First-principles data

Q: What does optB88-vdW//rev-vdW-DF2 give for the reaction CHC* → C2* + H* on Ru(0001) precovered with 5.9 N per nm² (1.02 nm² cell) (remark: the same calculation in rev-vdW-DF2 missed its lab check on clean surfaces' barriers; the layer rearranges into a higher form than its reference, and a lower one may exist)?
A: The activation barrier from the adsorbed reactant is 1.81 eV, the reverse activation barrier from the separately adsorbed products is 1.09 eV and the energy of the transition state less that on the clean surface, both relative to the gas is 1.31 eV.